HSE06 on r2SCAN geometries predicts that a Ga atom (bonded to 4 O; 3.85 Å from the defect) at interstitial H (charge -1; as H on metal; nearest metals Ga at 1.6 Å, Zn at 1.9 Å, Ga at 3.0 Å, Ga at 3.2 Å and Ga at 3.2 Å) in Ga-Zn-O in the amorphous phase (Ga:Zn at. ratio 5:1) (remark: such values missed their lab check; a learned potential made the glass; usually not the lowest form at this charge) has a C_Q(⁷¹Ga) of 16.4 MHz. HSE06 on r2SCAN geometries predicts that a Ga atom (bonded to 4 O at 1.78 to 1.93 Å) in amorphous In-Ga-Zn-O (In:Ga:Zn = 1:4:1) (pristine, quenched model 5) (remark: such values missed their lab check; a learned potential made the glass) has a C_Q(⁷¹Ga) of -25.1 MHz. r²SCAN predicts that a Ga atom (bonded to 4 O; 3.79 Å from the defect) at an O vacancy (charge +2; the missing O was bonded to 2 Ga and 1 Zn; nearest metals Zn at 2.2 Å, Ga at 2.7 Å, Ga at 3.3 Å, Ga at 3.5 Å and Zn at 3.5 Å) in Ga-Zn-O in the amorphous phase (Ga:Zn at. ratio 2:1) (remark: such values missed their lab check; a learned potential made the glass) has a C_Q(⁷¹Ga) of 22.4 MHz and a ηQ of 0.86. HSE06 on r2SCAN geometries gives a Ga atom (bonded to 4 O; 3.20 Å from the defect) (the higher in coupling of 2 such) at an O vacancy holding one H (charge +1; as H on metal; the missing O was bonded to 3 Ga; nearest metals Ga at 1.8 Å, Ga at 1.8 Å, Ga at 3.3 Å, Ga at 3.4 Å and Ga at 3.4 Å) in amorphous In-Ga-Zn-O (In:Ga:Zn = 1:3:2) (remark: such values missed their lab check; a learned potential made the glass; the sign means little, as η is near 1) a C_Q(⁷¹Ga) of -18.3 MHz.